DFT results

Compound & Case & Theory & Remark & Result \\
\hline
silicon vacancy (V_Si) near the interface of SiO$_2$ with (001)-oriented Si$_{0.75}$Ge$_{0.25}$ coherently strained to silicon & depth in Si$_{0.75}$Ge$_{0.25}$ = 7.8 Å relative to interface 1, first-shell neighbours 1×Ge, 3×Si & r2SCAN & one site in one model; the same calculation in HSE06 missed its lab check & transition level above valence band of Si0.75Ge0.25 (0/-1) 0.25 eV; transition level above valence band of Si0.75Ge0.25 (-1/-2) 0.53 eV \\
In on Si's site with added H near the interface of pseudomorphic Si0.75Ge0.25 on Si(001) & located in Si$_{0.75}$Ge$_{0.25}$, interface 1 at a distance of 3.4 Å & TASK & one site in one model; one charge is only metastable; the passivant doesn't stay bonded at the defect; the same calculation in HSE06 missed its lab check & transition level above valence band of Si0.75Ge0.25 (0/-2) 1.14 eV \\
Si vacancy near the interface of a HfO$_2$/SiO$_2$ bilayer on Si$_{0.75}$Ge$_{0.25}$(001) strained to match Si & site 4.5 Å inside Si$_{0.75}$Ge$_{0.25}$ from interface 4, where the lower (001) face of Si$_{0.75}$Ge$_{0.25}$ meets SiO$_2$, with 1 Ge and 3 Si nearest neighbours & r2SCAN & one site in one model; includes a wider rearrangement of the stack; not converged with the cell's size; the same calculation in HSE06 missed its lab check & transition level above valence band of Si0.75Ge0.25 (0/-1) 0.12 eV; transition level above valence band of Si0.75Ge0.25 (-1/-2) 0.53 eV \\